[PBEsol + non-self-consistent spin-orbit coupling on rescaled r2SCAN geometries] TaN (P-6m2), free-standing 0.43 nm thick (0001) film, 3 atomic layers, both faces Ta-terminated, 300 K, current along [11-20] (remark: not checked against measurements; functionals differ widely on its moments): ballistic electrical conductance per unit width with a rigid -0.2 eV shift of the Fermi level = 10.4 G₀/nm, ballistic electrical conductance per unit width with a rigid -0.1 eV shift of the Fermi level = 9.73 G₀/nm, ballistic electrical conductance per unit width with a rigid +0.1 eV shift of the Fermi level = 6.58 G₀/nm, ballistic electrical conductance per unit width with a rigid +0.2 eV shift of the Fermi level = 3.84 G₀/nm